Computed values

Within PBEsol, PrNi5 (P6/mmm) (+2.4% biaxial strain in the (0001) plane) (remark: doubtful: the cells may differ in a second way, such as a distortion that only some of them made, so their differences needn't come from the stated change) is found to have a D(E) averaged from about 0.2 eV below to about 0.2 eV above EF of 2.513 states/eV per atom.